First-principles data

Crystal	Space group	Case	Functional	Remark	Highest-frequency Γ mode without LO–TO splitting [cm⁻¹]
VNO	I41md	-	GGA-PBEsol	without LO-TO splitting	836
LaHf2Ni	P4/mmm	-	GGA-PBEsol	without LO-TO splitting	156
L12 TiPt3	-	ε_[111] = +1%, uniaxial	PET-OMat-S (machine-learned potential)	without LO-TO splitting	171
tetragonal CdHgTe2	P-4m2, no. 115	8 GPa	r²SCAN	without LO-TO splitting	187
trigonal Zr4Si2CN	P-3m1, no. 164	constrained to the Ti4Si2CN lattice	HISS	without LO-TO splitting	761
tetragonal Ta2NbRu	P4/mmm, no. 123	biaxially strained by -2.25% in the (100) plane	HSE	without LO-TO splitting	271
rhombohedral HgZnSSe	R3m, no. 160	biaxially strained by -1% in the (0001) plane	Stillinger-Weber (force field)	without LO-TO splitting	429
monoclinic Ba4Pb2BiAsSb2	Pm, no. 6	-	GGA-PBEsol	without LO-TO splitting	168
tetragonal Zr3AgZn2	P4/mmm, no. 123	biaxially strained by +1.6% in the (001) plane	GGA-PBEsol	without LO-TO splitting	182
orthorhombic Ga6PAs5	C222, no. 21	-	r²SCAN	without LO-TO splitting	350
D022 VNi3	-	ε_[001] = -0.8%, uniaxial	MEAM (force field)	without LO-TO splitting	427
cubic HfIrAuIn	F-43m, no. 216	-	GGA-PBEsol	without LO-TO splitting	147
AlB2-type scandium diboride	-	-	PET-OMAD-S (machine-learned potential)	without LO-TO splitting	766
orthorhombic NbIr5	Cmmm, no. 65	-	MACE-MPA-0 (machine-learned potential)	without LO-TO splitting	197
rhombohedral Hf5Ga2C3	R-3m, no. 166	8 GPa	PET-OMAD-S (machine-learned potential)	without LO-TO splitting	658
copper molybdate-III	-	biaxially strained by -3% in the (010) plane	PET-OMat-S (machine-learned potential)	not the ground state; without LO-TO splitting	811
orthorhombic AlBNP	Pmc21, no. 26	biaxially strained by +3% in the (100) plane	GGA-PBEsol	without LO-TO splitting	835
orthorhombic LaZnAl	Imm2, no. 44	-	r²SCAN	without LO-TO splitting	262
orthorhombic Sn3SiGe4	Amm2, no. 38	biaxially strained by +1% in the (100) plane	rev-vdW-DF2	without LO-TO splitting	310
monoclinic AlBN2	Cm, no. 8	biaxially strained by -0.75% in the (001) plane	r²SCAN+rVV10	without LO-TO splitting	1144
HfNbV2C4	Cmmm	-	GGA-PBEsol	without LO-TO splitting	803
orthorhombic CdSn3O4	Amm2, no. 38	biaxially strained by +2% in the (001) plane	rVV10	without LO-TO splitting	445
trigonal RbLiGeF6	P312, no. 149	-	GGA-PBEsol	without LO-TO splitting	585
monoclinic GeHfO3	P21/m, no. 11	-	r²SCAN	without LO-TO splitting	692
rhombohedral chromium hexafluoride	R-3, no. 148	-	r²SCAN+rVV10	without LO-TO splitting	724
TlK2InCl4	P2/m	-	LDA	without LO-TO splitting	163
trigonal TiVS2Se2	P-3m1, no. 164	-	r²SCAN+D3(BJ)	without LO-TO splitting	402
tetragonal Au2ZnSnTe4	I-4, no. 82	constrained to the Au2ZnGeTe4 lattice	r²SCAN	without LO-TO splitting	191
chalcopyrite magnesium germanium phosphide	-	1.5 GPa	PBEsol+D3(BJ)	without LO-TO splitting	407
trigonal Y3IrAg2	P-3m1, no. 164	-	GGA-PBEsol	without LO-TO splitting	172
tetragonal SrRhGe3	I4mm, no. 107	10 GPa	GGA-PBEsol	without LO-TO splitting	288
Zr2AlC	R3m	on the lattice of Ti2AlC	r²SCAN	without LO-TO splitting	688